hybrid DFT (HSE06) predicts that trigonal titanium orthosilicate (TiSiO$_4$) (P$\bar{3}$m1) (at the lattice parameters of HfSiO$_4$) has a computed band gap of 4.12 eV.
DFT-PBE gives Pb2ZrSnO6 (Pm) (on the lattice of Pb2ZrTiO6) a computed band gap of 2.28 eV.